Simulation summary

| formula | system | theory | remark | result |
|---|---|---|---|---|
| half-SH, half-H terminated Ge(100)-(2×1) surface (one of each per dimer, every SH on the same side of the row) | etch step (*Ge)2(*GeH)Ge(SH) + HF(g) + H2O(g) → (*Ge)2(*GeH)GeF + H2O(g) + H2S(g) (HF replacing SH, with H2O as the proton's relay), site atom Ge initially bonded to S (2.26 Å) and three Ge (2.45, 2.46, 2.50 Å), 1.28 nm² supercell | RPBE//r2SCAN+rVV10 | not checked against measurements | combined adsorption energy of the two reactant molecules before reaction (negative = exothermic) -0.39 eV; energy of the separated products relative to the separated reactants 0.03 eV; energy of reaction at the most favorable site found, from isolated reactants to desorbed products -0.04 eV; energy of reaction from the isolated reactants to the adsorbed products, without desorption 0.67 eV; desorption energy (E_des) of both product molecules -0.64 eV |
| Si(110), with one H on each top Si atom | etch step (*Si)(*SiH)SiF2 + HF(g) + HF(g) → (*Si)SiF3 + *SiH2 + HF(g) (HF breaking the Si-Si chain bond, with a second HF as the proton's relay; once the site has reacted with 1 HF), 1.25 nm² cell | rev-vdW-DF2//r2SCAN+rVV10 | not checked against measurements | combined adsorption energy E_ads of both molecules in the pre-reaction complex (negative if favourable) -0.65 eV; energy of reaction for the most favourable site examined, with reactants and products at infinite separation -0.72 eV |
| α-cristobalite SiO2(101) surface with 4.9 Si-CH3 groups per nm² | etch step (*O)3Si(CH3) + HF(g) + H2O(g) → (*O)3SiF + CH4(g) + H2O(g) (HF replacing CH3, with H2O as the proton's relay), A_cell = 1.63 nm² | rev-vdW-DF2//r2SCAN+rVV10 | not checked against measurements | combined adsorption energy E_ads of both molecules in the pre-reaction complex (negative if favourable) -0.86 eV; E_rxn (non-interacting products minus non-interacting reactants) -1.51 eV; ΔE_rxn from isolated reactants to adsorbed products (before desorption) -1.89 eV; combined desorption energy of the two volatile products 0.38 eV |
| a-Si3N4 surface model with 4.3 NH2 sites and 4.3 NH sites per nm² | etch step (*N)3Si(OH) + H2O(g) + H2O(g) → (*N)2Si(OH)2 + *NH + H2O(g) (H2O breaking the Si-N back bond, with a second H2O as the proton's relay), Si center, neighbors before reaction O (1.65 Å), N (1.73 Å), N (1.78 Å) and N (1.79 Å), scission of the 1.78 Å bond, 1.16 nm² cell | RPBE//r2SCAN+rVV10 | not checked against measurements; one patch of a glass that a learned potential made; one site of one small amorphous model; the surface is metastable, as it has a lower form | combined adsorption energy E_ads of both molecules in the pre-reaction complex (negative if favourable) -0.71 eV; energy of reaction for the most favourable site examined, with reactants and products at infinite separation -1.13 eV |
| H/Si0.5Ge0.5(100)-(2×1) at a coverage of one H on each dimer atom | etch step (*Si)Ge(OH)3 + H2O(g) + H2O(g) → *SiH + Ge(OH)4(g) + H2O(g) (H2O breaking the last Ge-Si back bond, with a second H2O as the proton's relay; once the site has reacted with 2 H2O), scission of the 2.39 Å bond at the Ge with starting bonds Ge-O 1.78, 1.79, 1.80 Å and Ge-Si 2.39 Å, in-plane cell area 1.22 nm² | RPBE//r2SCAN+rVV10 | not checked against measurements; one random arrangement of the alloy | combined adsorption energy E_ads of both molecules in the pre-reaction complex (negative if favourable) -0.49 eV |